r2SCAN+rVV10 predicts that a C atom (bonded to 3 H and Si; one of 3 alike) of intact adsorbed SiMe3Cl on F-terminated amorphous Al2O3 (7.2 F nm⁻²) (coverage 0.90 × 10¹⁴ cm⁻²) (remark: one small patch, and a learned potential made the glass; the surface is metastable, as it has a lower form) has a bond length d(C-H) of 1.09 Å, a bond length d(C-Si) of 1.84 Å and a z − z(top heavy atom of the adsorbate-free surface) of 0.9 Å. r2SCAN+rVV10 gives a C atom (bonded to 3 H and Si; one of 2 alike) of intact adsorbed SiMe2(NMe2)2 on clean (110)-oriented RuAl surface (coverage 1.00 × 10¹⁴ cm⁻²) a bond length d(C-H) of 1.09 Å, a bond length d(C-Si) of 1.87 Å and a z − z(top heavy atom of the adsorbate-free surface) of 3.1 Å. r2SCAN+rVV10 predicts that a C atom (in a molecule with no bond to the surface; bonded to H, O and C) of intact adsorbed benzaldehyde on amorphous SiO2 with 4.1 OH per nm² (coverage 0.69 per nm²) (remark: one small patch, and a learned potential made the glass; the surface is metastable, as it has a lower form; at best metastable, as a reacted form is lower) has a bond length d(C-H) of 1.10 Å, a bond length d(C-O) of 1.23 Å, a r(C-C) of 1.44 Å and a z − z(top heavy atom of the adsorbate-free surface) of -0.5 Å. r2SCAN+rVV10 predicts that a C atom (bonded to H, C and N; 1.1 Å below the adsorbate-free surface's top heavy atom) of intact adsorbed imidazole on amorphous HfO2 surface with OH at an areal density of 6.7 nm⁻² (coverage 0.84 × 10¹⁴ cm⁻²) (remark: one small patch, and a learned potential made the glass) has a bond length d(C-H) of 1.08 Å, a r(C-C) of 1.37 Å and a bond length d(C-N) of 1.38 Å. r2SCAN+rVV10 gives a C atom (bonded to 2 H and 2 C; C-C 1.52 Å) of intact adsorbed BuNH2 on bare Mo(110) surface (coverage 0.89 × 10¹⁴ cm⁻²) a bond length d(C-H) of 1.10 Å and a z − z(top heavy atom of the adsorbate-free surface) of 3.8 Å. r2SCAN+rVV10 gives a C atom (in C6H15NSi; bonded to H, N and 2 C; one of 2 alike) of reacted SiH3(NiPr2) (split into C6H16NSi (on N and Ta) and H (on Ta)) on distorted form of the adsorbate-free c-TaN(100) surface (coverage 0.65 × 10¹⁴ cm⁻²) (remark: the thin slab distorts; the surface is metastable, as it has a lower form; other products may be lower) a bond length d(C-H) of 1.09 Å, a bond length d(C-N) of 1.51 Å, a minimum C–C bond length of 1.52 Å, a maximum C–C bond length of 1.53 Å and a z − z(top heavy atom of the adsorbate-free surface) of 2.4 Å. r2SCAN+rVV10 predicts that a C atom (in C5H5Co; bonded to H, 2 C and Co; one of 5 alike) of reacted CoCp(CO)2 (split into C5H5Co (on Ir) and 2 × CO (on Ir)) on bare Ir(111) surface (coverage 0.98 × 10¹⁴ cm⁻²) (remark: other products may be lower) has a bond length d(C-H) of 1.08 Å, a minimum C–C bond length of 1.42 Å, a maximum C–C bond length of 1.43 Å, a bond length d(C-Co) of 2.05 Å and a z − z(top heavy atom of the adsorbate-free surface) of 3.5 Å. r2SCAN+rVV10 predicts that a C atom (in C3H8N; bonded to 2 H, N and C) of the adsorbed product of the step Si-H* + Hf(NEtMe)4 → Si-NEtMe* + HfH(NEtMe)3 on Si(100)-(2×1) with two H atoms per dimer, one at each end (coverage 0.85 × 10¹⁴ cm⁻²) (remark: the product may have lower forms) has a bond length d(C-H) of 1.10 Å, a bond length d(C-N) of 1.46 Å, a r(C-C) of 1.52 Å and a z − z(top heavy atom of the adsorbate-free surface) of 1.9 Å. r2SCAN+rVV10 gives a C atom (bonded to 3 H and Al; one of 3 alike) of intact adsorbed AlMe3 on hydroxylated MgO(111) (13.1 bridging OH/nm²) (coverage 1.09 × 10¹⁴ cm⁻²) a bond length d(C-H) of 1.10 Å, a bond length d(C-Al) of 2.00 Å and a z − z(top heavy atom of the adsorbate-free surface) of 2.9 Å. r2SCAN+rVV10 gives a C atom (in C4H12NSi; bonded to 3 H and Si; one of 2 alike) of reacted SiMe3(NMe2) (split into C4H12NSi (on Al and N) and CH3 (on Al)) on clean (10-10)-oriented AlN surface (coverage 1.08 × 10¹⁴ cm⁻²) (remark: other products may be lower) a bond length d(C-H) of 1.09 Å, a bond length d(C-Si) of 1.87 Å and a z − z(top heavy atom of the adsorbate-free surface) of 2.8 Å. r2SCAN+rVV10 gives a C atom (in C4H10NSi; bonded to 3 H and C) of reacted SiH3(NEt2) (split into C4H10NSi (on Ru) and 3 × H (on Ru)) on bare Ru(0001) surface (coverage 0.99 × 10¹⁴ cm⁻²) (remark: other products may be lower) a bond length d(C-H) of 1.09 Å, a r(C-C) of 1.52 Å and a z − z(top heavy atom of the adsorbate-free surface) of 4.4 Å. r2SCAN+rVV10 predicts that a C atom (bonded to 3 H and Si; one of 3 alike) of intact adsorbed SiMe3(NMe2) on bare amorphous InGaZnO4 (coverage 0.86 per nm²) (remark: one small patch, and a learned potential made the glass) has a bond length d(C-H) of 1.09 Å, a bond length d(C-Si) of 1.86 Å and a z − z(top heavy atom of the adsorbate-free surface) of 1.1 Å. r2SCAN+rVV10 predicts that a C atom (in C6H6N; bonded to H and 2 C; one of 5 alike) of the adsorbed product of the step OH* + aniline → NHPh* + H2O on ZnO(0001) (wurtzite, hydroxylated, 5.6 bridging OH/nm²) (coverage 0.92 × 10¹⁴ cm⁻²) (remark: the slab has an unscreened polarization field; the product may have lower forms) has a bond length d(C-H) of 1.09 Å, a minimum C–C bond length of 1.38 Å, a maximum C–C bond length of 1.42 Å and a z − z(top heavy atom of the adsorbate-free surface) of 2.4 Å. r2SCAN+rVV10 predicts that a C atom (in C2H5; bonded to 3 H and C) of reacted ZnEt2 (split into C2H5Zn (on Ge) and C2H5 (on Ge)) on clean Ge(100)-p(2×2) with buckled dimers (coverage 0.78 × 10¹⁴ cm⁻²) (remark: other products may be lower) has a bond length d(C-H) of 1.09 Å, a r(C-C) of 1.52 Å and a z − z(top heavy atom of the adsorbate-free surface) of 1.3 Å. r2SCAN+rVV10 gives a C atom (bonded to 3 H and C) of intact adsorbed EtSH on clean C54-TiSi2(001) slab (coverage 0.64 × 10¹⁴ cm⁻²) (remark: the thin slab distorts; the surface is metastable, as it has a lower form) a bond length d(C-H) of 1.09 Å, a r(C-C) of 1.52 Å and a z − z(top heavy atom of the adsorbate-free surface) of 4.8 Å. r2SCAN+rVV10 predicts that a C atom (bonded to 3 H and C) of intact adsorbed BuNH2 on non-crystalline Si3N4 functionalized with NH2 at 4.3 groups/nm² and NH at 4.3 groups/nm² (coverage 0.86 × 10¹⁴ cm⁻²) (remark: one small patch, and a learned potential made the glass; the surface is metastable, as it has a lower form; a bond of the surface opens) has a bond length d(C-H) of 1.09 Å, a r(C-C) of 1.52 Å and a z − z(top heavy atom of the adsorbate-free surface) of 3.3 Å.